Q: What does DFT-PBEsol give for ScNiC2 (scandium nickel carbide) (P4/nmm)?
A: The formation energy is -0.37 eV per atom.

Task: estimate the DFT-r2SCAN result for Rb2PbSb2 (rubidium lead antimonide) (Ibam).
Answer: formation energy -0.39 eV per atom

Q: What does RPA@r2SCAN give for CaZrO3 (calcium zirconium oxide) (Amm2) (remark: doubtful: it includes the strain energy of another functional's geometry)?
A: The formation energy is -3.42 eV per atom.
As measured, CaZrO3 (Pnma) has a formation enthalpy of -1766.9 kJ/mol (298 K).

Q: What does r2SCAN+rVV10 give for CdPb4Se3Te2 (R-3m)?
A: The formation energy is -0.58 eV per atom.